DFT results

At the MACE-MPA-0 (machine-learned potential) level, Ca₂O₆PbSn in P4/mmm shows a frequency of the lowest Γ-point optical mode (negative values denote imaginary frequencies) of -237.8 1/cm.
According to rev-vdW-DF2, rock-salt tungsten carbide (-1.5% biaxial strain in the (110) plane) has a frequency of the lowest Γ-point optical mode (negative values denote imaginary frequencies) of 402.8 1/cm.